Simulation summary

According to r²SCAN, a neutral Cs vacancy (V_Cs) in Cs2PdI2Cl4 [I4/mmm] (cell size N_atoms = 36) has an average outward displacement of the defect's nearest neighbors of 0.029 Å and a displacement d_max of the most displaced host atom of 0.282 Å.